Calculated properties

rev-vdW-DF2 run on β-Si3N4(0001) with 6.0 NH2 and 6.0 NH per nm², band of the umbrella of CH3 bonded to C (2 modes per cell) at the reacting site after the step N-H* + Hf(MeCp)2Me(OMe) → N-Hf(MeCp)2(OMe)* + CH4, 1.5 nm² cell (remark: not checked against measurements; the product may have lower forms) finished: surface-normal component of the infrared intensity per cell = 1.4 km/mol
rev-vdW-DF2 run on (101) surface of α-cristobalite SiO2 with 4.9 Q³ silanols/nm², band of the wag of SiH2 bonded to two O (mixed with the Si-O stretch of OH bonded to Si; one mode per cell) at the reacting site after the step O-SiH2I* + H2O → O-SiH2(OH)* + HI (earlier: SiH2I2 binds at O-H and loses I as HI), 1.6 nm² cell (remark: not checked against measurements; the product may have lower forms) finished: surface-normal component of the infrared intensity per cell = 1.7 km/mol
rev-vdW-DF2 run on bare Si(001) slab with the (2×1) reconstruction, band of the C-Si stretch of SiH bonded to C and two Cl (mixed with the skeletal bend at C bonded to four Si; one mode per cell) at the reacting site after the step SiH2Cl2(g) → SiHCl2* + H* (at the two atoms of one dimer (bare Si and bare C)), 2.4 nm² cell (remark: not checked against measurements; the product may have lower forms) finished: surface-normal component of the infrared intensity per cell = 13 km/mol
rev-vdW-DF2 run on OH/H-terminated Ge(100)-(2×1) (one of each per dimer, all OH on the same side of the dimer row), band of the Hf-N stretch of N bonded to two C and Hf (mixed with the rock of CH3 bonded to N; 2 modes per cell) at the reacting site after the step O-H* + Hf(NMe2)4 → O-Hf(NMe2)3* + HNMe2, 1.3 nm² cell (remark: not checked against measurements; the product may have lower forms) finished: surface-normal component of the infrared intensity per cell = 8.9 km/mol
PBEsol run on hydroxylated monoclinic HfO2(001) slab carrying 7.6 bridging OH groups per square nanometer, band of the antisymmetric C-H stretch of CH3 bonded to Si (6 modes per cell) at the reacting site after the step O-H* + SiMe3(NMe2) → O-SiMe3* + HNMe2, 1.1 nm² cell (remark: not checked against measurements; the product may have lower forms) finished: surface-normal component of the infrared intensity per cell = 11 km/mol